Calculated properties

With GGA-PBEsol, we obtain for the neutral point defect H(i) in Tl2PbZrS4 (space group C2/c, monoclinic) (32-atom host supercell) (remark: doubtful) a net spin magnetic moment per cell of 0.184 μ_B and a maximum site-projected spin moment of 0.033 μ_B.
With GGA-PBEsol, we obtain for a (11-20)-oriented BaPt2In surface (space group R-3m, rhombohedral) (9.3 Å thick) (remark: doubtful) a D(E) averaged from about 0.2 eV below to about 0.2 eV above EF of 0.436 states/eV per atom.
With MVS, we obtain for a (11-20)-oriented Ir3Zn surface (space group P-6m2, hexagonal) (6.8 Å thick) a vacuum work function of 4.5 eV.
With GGA-PBEsol, we obtain for GdTe2 (space group P4/nmm, tetragonal) a cell volume per atom of 28 Å³/atom.
With HSE12s, we obtain for a (11-20)-oriented Zr4GaSnC2 surface (space group P-6m2, hexagonal) (5.0 Å thick) (remark: doubtful: it includes the strain energy of another functional's geometry) a γ_surf of 2.2 J/m2.
Calculations on a (100)-oriented Sc3GeN surface (space group P4/mbm, tetragonal) (6.1 Å thick) with r2SCAN meta-GGA yield a γ_surf of 1.4 J/m2.
Calculations on a (10-10)-oriented 4H-SiC surface (space group P6_3mc, hexagonal) (8.0 Å thick hydrogen-passivated film) with DFT-LDA yield an electron affinity (EA) of 2.2 eV.
Calculations on a (11-20)-oriented Na2Ta2SeS3 surface (space group P3m1, trigonal) (5.1 Å thick) with GGA-PBEsol yield a vacuum work function of 3.7 eV.
Calculations on a (101)-oriented CdO surface (space group I4/m, tetragonal) (10.4 Å thick) with r2SCAN meta-GGA yield an electron affinity (EA) of 4.7 eV.
Calculations on In2GaAs2Sb (space group I-4m2, tetragonal) with r2SCAN+rVV10+SOC (remark: doubtful: it includes the strain energy of another functional's geometry) yield a ΔEf of -0.3 eV/atom.
Calculations on In2BiO5 (space group C2/c, monoclinic) with r2SCAN meta-GGA yield a unit-cell parameter a of 10.97 Å, a cell length b of 5.708 Å, a lattice parameter c of 7.714 Å, a ρ of 7.622 g/cm³, a ⟨dNN⟩ of 2.140 Å and a β (conventional cell) of 110.7 °.
With PBEsol+DMFT, we obtain for the (100) surface of LaCoNiAs2 (space group I-4m2) (4.1 Å film) a max. long-lived d moment (PM state) of 0.258 μ_B, a largest instantaneous d-shell moment m_inst of 1.432 μ_B and a quasiparticle mass enhancement of 1.287.
With PET-MAD-S 1.6 (machine-learned potential), we obtain for Hf4NbMoC5N (space group P1, triclinic) an incompressibility of 241 GPa.
Calculations on a neutral Te-on-Se antisite (site 3 of 3) in Mg2Zn4Se3Te3 (space group Cm) (36-atom cell, from the pure elements) with PET-MAD-S 1.6 (machine-learned potential) yield a formation energy E_f of 0.6 eV.
With HSE06 hybrid DFT, we obtain for the point defect P(S) (site 5 of 5) in Cd8S5Te3 (space group Cm, monoclinic) (1 out of 10) (remark: doubtful: it includes the strain energy of another functional's geometry) a substitution energy of 2.3 eV.
Calculations on the neutral point defect Ru(i) in KRuTeO6 (space group P312, trigonal) (27-atom host supercell) with r2SCAN+D3(BJ) (remark: not the ground state) yield a net spin magnetic moment per cell of 7 μ_B and a maximum site-projected spin moment of 1.270 μ_B.